r²SCAN run on interstitial H in amorphous InGaZnO4, charge -1, with H bonded to Zn at 1.71 Å, In at 1.93 Å, and 2.53 Å from the nearest O (remark: a learned potential made the glass; this method's wavenumbers just missed their lab check) finished: highest harmonic wavenumber of H = 1562 cm-1, Bader charge of H = -0.45 e
HISS run on F on O's site in amorphous In-Ga-Zn oxide (In:Ga:Zn = 2:3:1), at an O site originally bonded to Ga at 1.85 Å, Ga at 2.02 Å, In at 2.09 Å (remark: a learned potential made the glass; not checked against measurements; one site in one model) finished: transition level below conduction band (+1/-1) = -1.09 eV